First-principles data

Calculations on Ba2ZrTiO6 in #225 (+2% uniaxial strain along [001]) with rigid-ion Morse (force field) yield an E(ε) − E(0) of 2.901 meV/atom and a σ_uniaxial (tensile > 0) of 3.291 GPa.
Calculations on Ca2EuAl3Si3 in P63/mmc with PBE+U yield a largest atomic spin magnetic moment of 6.720 μ_B.